crystal  system  method  remark  computed host bandgap before doping [eV]
HfS₂ in space group P-3m1 doped to 3.1×10²⁰ cm⁻³ with Re on the Hf sublattice (2.08% of sites)  bulk layered structure, periodically repeated neutral impurities, r2SCAN+rVV10 lattice of the pure host, spin-orbit coupling not included  LAK on r²SCAN+rVV10 geometries  not checked against measurements  1.620
Pb-doped 3C-SiC (F-43m) with 6.25% of the C sites substituted (3.0×10²¹ cm⁻³)  neutral dopants arranged periodically, fixed undoped r2SCAN cell, without spin-orbit interaction  HSE06 on r²SCAN geometries  not checked against measurements  2.223
P-doped InGaZnO₄ (R3m, 11.1% of In sites substituted, 1.4×10²¹ cm⁻³)  non-SOC calculation, crystal with distinct Ga and Zn layers, ordered array of charge-neutral dopants, local symmetry Cs, undoped lattice constants from r2SCAN  HSE06 on r²SCAN geometries  not checked against measurements  2.995
InGaZnO4 (R3m) with Re on 11.1% of the Zn sites (1.4×10²¹ cm⁻³)  crystal with Ga and Zn in separate layers, periodic array of neutral dopants, at the undoped r2SCAN lattice, site symmetry 1, no spin-orbit coupling  LAK on r²SCAN geometries  not checked against measurements  1.981